| Formula | Case | Theory | Remark | Quadrupole coupling C_Q of ⁷¹Ga [MHz] |
|---|---|---|---|---|
| amorphous InGaZnO$_4$ cooled from the melt at 3 K/ps | Ga atom (bonded to 4 O and 1 H; to 4 O without the defect; 1.88 Å from the defect) at interstitial H (charge -1; as H on metal; nearest metals In at 1.8 Å, Ga at 1.9 Å, Ga at 2.5 Å, Ga at 2.8 Å and In at 3.8 Å) | HSE06 on r2SCAN geometries | such values missed their lab check; a learned potential made the glass; usually not the lowest form at this charge; includes a lasting rearrangement of the glass | 4.7 |